DFT results

crystal  case  method  remark  result
Ga2O3 (amorphous)  O vacancy holding one H (charge 0; as H on metal; the missing O was bonded to 3 Ga; nearest metals Ga at 1.6 Å, Ga at 1.8 Å, Ga at 2.3 Å, Ga at 3.3 Å and Ga at 3.7 Å)  DFT-r2SCAN  not checked against measurements; a learned potential made the glass; this form is never the stable one in HSE06  standard deviation of the complete electron paramagnetic resonance line shape from hyperfine coupling to indium, gallium and hydrogen nuclei 117.2 mT; standard deviation of the complete electron paramagnetic resonance line shape from hyperfine coupling to all indium, gallium and hydrogen nuclei but the single largest contributor 8.5 mT; normalized participation ratio of the spin density (~180-atom cell) 0.027
non-crystalline Ga-Zn oxide of metal composition Ga:Zn = 1:1  O vacancy holding one H (charge 0; with one electron trapped on metals)  HSE06 on r2SCAN geometries  not checked against measurements; a learned potential made the glass; such forms are almost never the stable ones; some sites may ionize in a larger cell; some sites aren't minima in HSE06  average overall EPR linewidth (standard deviation) from In, Ga and H hyperfine interactions for 33 sites 74.4 mT; σ of the entire EPR pattern (In, Ga and H hfs), min of 33 sites 1.8 mT; greatest overall electron spin resonance rms line width due to In, Ga and H hyperfine structure among 33 sites 175.3 mT; site-to-site scatter (1σ, 33 sites) in the standard deviation of the entire EPR pattern arising from In, Ga and H hyperfine interactions 51.7 mT
a-InGaZnO (In:Ga:Zn = 4:1:1)  O vacancy holding one H (charge 0; as H on metal; the missing O was bonded to 3 In; nearest metals In at 1.9 Å, In at 2.3 Å, In at 2.8 Å, In at 3.1 Å and Ga at 3.1 Å)  HSE06 on r2SCAN geometries  not checked against measurements; a learned potential made the glass; the structure isn't a minimum in HSE06; this form is never the stable one in HSE06  standard deviation of the complete electron paramagnetic resonance line shape from hyperfine coupling to indium, gallium and hydrogen nuclei 231.7 mT; standard deviation of the complete electron paramagnetic resonance line shape from hyperfine coupling to all indium, gallium and hydrogen nuclei but the single largest contributor 44.2 mT; normalized participation ratio of the spin density (~170-atom cell) 0.043
amorphous InGaZnO4 of low density (5.24 g/cm³)  O vacancy holding one H (charge 0; as H on metal; the missing O was bonded to 2 In, 1 Ga and 1 Zn; nearest metals Zn at 1.7 Å, Ga at 1.9 Å, In at 2.3 Å, In at 2.6 Å and In at 3.9 Å)  HSE06 on r2SCAN geometries  not checked against measurements; a learned potential made the glass; this form is never the stable one in HSE06  standard deviation of the complete electron paramagnetic resonance line shape from hyperfine coupling to indium, gallium and hydrogen nuclei 82.0 mT; standard deviation of the complete electron paramagnetic resonance line shape from hyperfine coupling to all indium, gallium and hydrogen nuclei but the single largest contributor 48.7 mT; normalized participation ratio of the spin density (~170-atom cell) 0.039